Simulation summary

Compound  Symmetry  Case  Method  Remark  Result
LuSc3S3O4  Amm2, no. 38  -  PBEsol  doubtful: the cell and its end members may not have kept one structure  mixing enthalpy with respect to Amm2 Lu4S3O4 and Amm2 Sc4S3O4 16.24 meV/atom
ordered PdSi0.75Ge0.25  Pm, no. 6  -  SevenNet-0 (machine-learned potential)  doubtful: it relaxed to a cell whose proportions differ from the given one's by over 8%  B_0 130 GPa
K2Mg2SbBi  P4mm, no. 99  -  optPBE-vdW  -  calculated E_g 0.86 eV
InAl3PSb3  R3m, no. 160  -  PBEsol+D3(BJ)  -  average electron effective mass 0.09 m_e
TiPt2In  Fm-3m, no. 225  -  GAM  -  D(E) averaged from about 0.2 eV below to about 0.2 eV above E_F 0.892 states/eV per atom; average electron speed at the Fermi level 3.253 10⁵ m/s
K2LiAs  R3m, no. 160  -  HSEsol  -  volume 29.3 A^3/atom
AlSCl  P3m1, no. 156  uniaxially strained by +1% along [1-100]  rVV10  without LO-TO splitting  highest optical phonon frequency at Γ 552 cm-1
LaRuCo2  C2/m  -  PBEsol  doubtful: it relaxed to a cell whose proportions differ from the given one's by over 8%  net magnetization 0.62 μB per atom
AgCuIn2Te4  I-42m, no. 121  -  r2SCAN  -  length of lattice vector a 6.370 angstrom; c-axis lattice parameter 12.66 angstrom; calculated density 5.892 g/cc; average nearest-neighbor distance ⟨d_NN⟩ 2.667 angstrom; shortest center-to-vertex distance in the Cu coordination polyhedron 2.578 angstrom; longest Cu bond length in the first coordination shell 2.578 angstrom
InGeSbSe4  R3m  -  r2SCAN+rVV10  without LO-TO splitting  highest optical phonon frequency at Γ 220 cm-1
RbLi2PBr6  R-3  -  PBEsol  without LO-TO splitting  highest optical phonon frequency at Γ 349 cm-1
BaPbMo2O8  I-4  -  r2SCAN  -  m_h* (harmonic average over directions) 2.534 m_e; highest Γ-point phonon frequency of the simulation cell 901.1 cm-1; mixing enthalpy with respect to I41/a PbMoO4 and I41/a BaMoO4 6.391 meV/atom
VNbMoP3  R3  -  r2SCAN  -  volume 14.6 A^3/atom
ordered Sn0.5Ge0.5O2  Cmmm, no. 65  -  HSEsol  -  calculated E_g 3.23 eV
YRh2Sn  I4/mmm, no. 139  under +4.5% shear between [110] and [001]  r2SCAN  -  D(E) averaged from about 0.2 eV below to about 0.2 eV above E_F 0.376 states/eV per atom; average electron speed at the Fermi level 5.650 10⁵ m/s; strain energy 7.584 meV/atom; shear stress τ 2.988 GPa
NbVTa2  Fm-3m, no. 225  -  OFR2  -  volume 16.6 A^3/atom
MgZn4S3Te2  Imm2, no. 44  uniaxially strained by +1% along [100]  r2SCAN  -  longest Te bond length in the first coordination shell 2.734 angstrom; ⟨ε_⊥⟩ -0.292 %
Sn7Ge3PbSi  P3m1  -  PBEsol  -  B_0 47 GPa
LaAuO  P4/nmm, no. 129  -  mBEEF  -  m_h* (harmonic average over directions) 0.689 m_e
La4Sc  R-3m, no. 166  at 2 GPa  BLYP  -  D(E) averaged from about 0.2 eV below to about 0.2 eV above E_F 1.715 states/eV per atom
Ta2Nb2Mn  Fmmm, no. 69  -  HISS  -  calculated E_g 0.00 eV
WAu4  R-3m, no. 166  -  r2SCAN-L  -  volume 17.5 A^3/atom
LiNbTe2  P63/mmc, no. 194  -  r2SCAN  -  m_h* (harmonic average over directions) 0.781 m_e
In3Al2Sb3As2  R3m  -  PET-OMat-S (machine-learned potential)  -  volume 31.1 A^3/atom